Computed values

YNi2Sn (space group Pmma) / r²SCAN / resistivity times mean free path along worst axis 22.2 ×10⁻¹⁶ Ω m²
Ba3Pt4Ga2 (space group C2/m) / r²SCAN / mean Bader charge (Ba) 1.29 e / mean Bader charge (Pt) -1.14 e / mean Bader charge (Ga) 0.35 e
Cd2Zn2SF6 (space group Fd-3m) / r2SCAN + SOC / valence spin splitting 0.00 meV / valence spin splitting coefficient α 0.00 eV Å / conduction spin splitting 0.00 meV / conduction spin splitting coefficient α 0.00 eV Å
Na2Ce2USe6 (space group C2/m) / r2SCAN+rVV10 / energy above hull 48 meV/atom / cohesive energy 4.82 eV/atom / density 5.37 g/cm³ / formation energy with spin-orbit coupling -1.801 eV/atom
MgCoF6 (space group R-3) / GW (G₀W₀@r2SCAN) / computed band gap 3.34 eV
KYGe2Cl8 (space group P-1) / r2SCAN+rVV10 / field gradient Vzz (Ge) -12.1 ×10²¹ V/m² / field gradient's asymmetry (Ge) 0.38 / quadrupole coupling size (Ge) 57.3 MHz / highest NQR line (Ge) 9.43 MHz
K4Mg3VF12 (space group Im-3m) / r2SCAN+U shifted to the HSE06 gap / onset of direct absorption at 10 per μm 9.53 eV / direct absorption at 589 nm 0.00 per μm / efficiency of an ideal solar cell 0.5 μm thick by direct absorption 0.0 %
La2ScRhO6 (space group P21/c) / r²SCAN / electrons per atom (filled shells, La 5d) 1.1 / band centre from the valence band top (filled shells, La 5d) -3.87 eV / electrons per atom (filled shells, La 4f) 0.2 / band centre from the valence band top (filled shells, La 4f) -2.81 eV / electrons per atom (filled shells, Sc 3d) 1.2 / band centre from the valence band top (filled shells, Sc 3d) -3.90 eV